First-principles data

Formula	Symmetry	Method	Largest local spin magnetic moment μ_spin [Bohr magnetons]
BaGe2O8V2	P-3m1	DFT (r2SCAN)	1.810